Computed values

* PtGe2O4 (P2_1/c, No. 14): r2SCAN+rVV10 hole mass (harmonic mean over directions) 0.953 m_e, median energy of the optical transitions 5.977 eV
* CaB2F8 (P-3m1, No. 164), +0.8% biaxial strain in the (0001) plane: r2SCAN+rVV10 (remark: doubtful) hole mass (harmonic mean over directions) 6.680 m_e
* C3H12AlN (R3m), at 3 GPa: HISS (remark: doubtful) hole mass (harmonic mean over directions) 2.758 m_e
* C10H6S2 (P-1, No. 2): r2SCAN+D3(BJ) (remark: doubtful) hole mass (harmonic mean over directions) 3.318 m_e
* ordered Sn2PbS1.5Te1.5 (Pm, No. 6): r2SCAN meta-GGA (remark: doubtful: the gap is so narrow that the bands may be inverted) hole mass (harmonic mean over directions) 0.217 m_e
* C6Br4F8N2O6 (P-1, No. 2): rVV10 (remark: doubtful) hole mass (harmonic mean over directions) 3.421 m_e
* cubic perovskite BaZrO3, -1% biaxial strain in the (110) plane: HSE06 hybrid DFT (remark: doubtful) hole mass (harmonic mean over directions) 1.193 m_e
* 1T-HfSe2 (P-3m1, No. 164): optB88-vdW hole mass (harmonic mean over directions) 0.266 m_e
* Pb2Hg2ZnTe5 (I-4m2, No. 119): DFT (PBEsol) hole mass (harmonic mean over directions) 0.380 m_e
* CaGdPTe (R3m): HSE12 hole mass (harmonic mean over directions) 0.255 m_e, largest spin moment on one atom 7.055 μB
* K2ZnGeSe4 (P4/nbm): DFT (PBEsol) hole mass (harmonic mean over directions) 0.902 m_e
* Li3AgH4Se4 (P2, No. 3): r2SCAN meta-GGA hole mass (harmonic mean over directions) 0.758 m_e
* Pb3CdS3Se (R3m, No. 160): DFT (PBEsol) hole mass (harmonic mean over directions) 0.314 m_e
* C6Br3F3 (C2/c, No. 15): r2SCAN+D3(BJ) (remark: doubtful) hole mass (harmonic mean over directions) 3.304 m_e
* cubic perovskite KZnF3, +1.2% biaxial strain in the (110) plane: DFT (PBEsol) (remark: doubtful) hole mass (harmonic mean over directions) 1.133 m_e
* YBO3 (R-3c): TASK hole mass (harmonic mean over directions) 1.774 m_e, median energy of the optical transitions 12.75 eV